DFT results

Ba5Bi6O18 in R3m | r2SCAN meta-GGA | mass per unit volume 8.11 g cm⁻³ | energy above the convex hull of competing phases 40 meV per atom | atomisation energy per atom 4.39 eV per atom | total DOS at the Fermi energy 0.06 per eV per atom